Pd3Si-terminated Fe2P-type Pd2Si(0001) / 7.4 F atoms per nm² / Pd3Si2-terminated Fe2P-type Pd2Si(0001) junction, bottom layer first, close-packed rows kept parallel, leads in twinned orientation by r²SCAN (remark: an idealized interface; a lower structure may exist) => Q_Bader/A of the F -6.5 e/nm²